Hf4NbN5 (R-3m) by AM05 (remark: doubtful: it includes the strain energy of another functional's geometry) → enthalpy of formation -1.7 eV atom⁻¹
TiGePTe2 (R3m), sheet, thickness 1 layer by PET-OMat-S (machine-learned potential) (remark: doubtful: it includes the strain energy of another functional's geometry) → enthalpy of formation -0.3 eV atom⁻¹